DFT results

BaScAuS3 (P21/m), (010) surface, 7.8 Å film by DFT-PBEsol => surface energy 0.51 J m⁻²
Co2AlGe2 (P-3m1), (0001) surface, 4.7 Å film by PET-OMat-S (machine-learned potential) => surface energy 0.89 J m⁻²
Fe2MnNi(11-20) surface (P-6m2), 6.1 Å film by DFT-PBEsol (remark: doubtful) => surface energy 3.17 J m⁻²
Ni8Pt(1 0 0) surface (I4/mmm), 3.7 Å film by MEAM (force field) => surface energy 1.77 J m⁻²
AuRhZr(1 1 0) surface (I4mm), 12.1 Å film by DFT-HSE06 (remark: doubtful: it includes the strain energy of another functional's geometry) => surface energy 1.45 J m⁻²
Ir8Mo(1 0 0) surface (I4/mmm), 16.3 Å film by PET-MAD-S 1.6 (machine-learned potential) => surface energy 3.08 J m⁻²
CrW(0 0 1) surface (Imma), 12.8 Å film by BLYP (remark: doubtful: it includes the strain energy of another functional's geometry) => surface energy 2.48 J m⁻²
Cu2MgPtSc4(10-10) surface (R-3m), 6.7 Å film by DFT-r2SCAN => surface energy 1.42 J m⁻²
Al2Cr(0 0 1) surface (I41/amd), 11.5 Å film by DFT-PBEsol => surface energy 1.80 J m⁻²
HfIr2Zn(1 1 0) surface (Fm-3m), 4.4 Å film by DFT-PBEsol => surface energy 2.11 J m⁻²
SbVZr(1 0 0) surface (I4/mmm), 8.0 Å film by DFT-r2SCAN => surface energy 1.62 J m⁻²
Ca3Pt2Au (Cmmm), (100) surface, 9.8 Å film by DFT-r2SCAN => surface energy 0.71 J m⁻²
Al8Ru(0 0 1) surface (I4/mmm), 7.8 Å film by DFT (LDA) (remark: doubtful: it includes the strain energy of another functional's geometry) => surface energy 1.41 J m⁻²
BiHfZr(0 1 0) surface (Pnma), 7.8 Å film by DFT-r2SCAN => surface energy 1.51 J m⁻²
Hf2WTiO8 (Imm2), (100) surface, 10.0 Å film by MS1 (remark: doubtful: it includes the strain energy of another functional's geometry) => surface energy 1.10 J m⁻²
PdSi2Ti2(1 0 0) surface (P4/mbm), 12.4 Å film by DFT-HSE06 (remark: doubtful: it includes the strain energy of another functional's geometry) => surface energy 2.22 J m⁻²
CuPtSc(1 0 0) surface (I4mm), 5.0 Å film by DFT-PBEsol => surface energy 1.98 J m⁻²
Hf2AgZn2 (P4/mbm), (100) surface, 10.0 Å film by optB88-vdW (remark: doubtful: it includes the strain energy of another functional's geometry) => surface energy 1.97 J m⁻²
AgMgPdZr(1 1 0) surface (F-43m), 13.9 Å film by PET-MAD-S 1.6 (machine-learned potential) => surface energy 1.29 J m⁻²
CuTeY2(0 0 1) surface (Cmcm), 8.7 Å film by r2SCAN+SOC (remark: doubtful: it includes the strain energy of another functional's geometry) => surface energy 1.01 J m⁻²
AgAlZr(0 1 0) surface (Cmcm), 8.0 Å film by DFT-r2SCAN => surface energy 1.49 J m⁻²
InGaAlSb3 (Amm2), (110) surface, 8.2 Å film by TM (remark: doubtful: it includes the strain energy of another functional's geometry) => surface energy 0.59 J m⁻²
SbSc6Se5(0 1 0) surface (C2/m), 11.6 Å film by DFT-PBEsol => surface energy 0.96 J m⁻²
CuHgIS(0 1 0) surface (Pna21), 12.5 Å film by r2SCAN+SOC (remark: doubtful: it includes the strain energy of another functional's geometry) => surface energy 0.26 J m⁻²
Ca2N5W2(0 0 1) surface (C2/m), 11.4 Å film by PET-MAD-S 1.6 (machine-learned potential) => surface energy 0.71 J m⁻²
GaSb (I-4m2), (100) surface, 10.9 Å film by DFT-HSE06 (remark: doubtful: it includes the strain energy of another functional's geometry) => surface energy 0.33 J m⁻²
CaO3Sn(1 0 0) surface (Pnma), 11.4 Å film by rigid-ion Morse (force field) => surface energy 1.85 J m⁻²
C2PSbTi4(11-20) surface (P-6m2), 7.9 Å film by PET-MAD-S 1.6 (machine-learned potential) => surface energy 2.23 J m⁻²
IrLa6Sn2(10-10) surface (P-62m), 7.3 Å film by HISS (remark: doubtful: it includes the strain energy of another functional's geometry) => surface energy 0.85 J m⁻²
NaO(0 1 0) surface (Immm), 19.4 Å film by CHGNet 0.3.0 (machine-learned potential) => surface energy 0.33 J m⁻²
C4Hf3W(0 1 0) surface (C2/m), 6.4 Å film by PET-OMAD-S (machine-learned potential) => surface energy 3.31 J m⁻²
stishovite (SiO2) (P42/mnm), (001) surface, 9.4 Å film by r2SCAN+D3(BJ) => surface energy 3.23 J m⁻²; vs lab value: SiO2 (amorphous): mean surface energy 0.259 J/m² (296 K, surface in air, HF solution calorimetry)